According to HSE06 hybrid DFT, N replacing O neighboring Ga replacing Al in sapphire (alumina) (lowest-energy structure taken separately for each charge) (remark: not checked against measurements) has a change in formation energy at a hydrostatic volume change of -1.5% (charge -1, Fermi level at the valence band top) of 148 meV, a change in formation energy at a hydrostatic volume change of +1.5% (charge -1, Fermi level at the valence band top) of -145 meV, a change in formation energy at -2% biaxial strain in the (001) plane (charge -1, Fermi level at the valence band top) of 289 meV, a change in formation energy at +2% biaxial strain in the (001) plane (charge -1, Fermi level at the valence band top) of -486 meV, a change in formation energy at -1% strain under uniaxial stress along [100] in the most favourable orientation (charge -1, Fermi level at the valence band top) of 39 meV and a change in formation energy at +1% strain under uniaxial stress along [100] in the most favourable orientation (charge -1, Fermi level at the valence band top) of -96 meV.